We ran WC on a (100)-oriented surface of CaBiS2Cl (space group C2/m, monoclinic) (slab thickness = 6.6 Å) and found that its valence band maximum below the vacuum level is 5.2 eV. When a (11-20)-oriented surface of CdAlSbSe (space group R3m, rhombohedral) (slab thickness = 6.5 Å) is calculated with DFT-PBEsol, the valence band maximum below the vacuum level is 5.3 eV.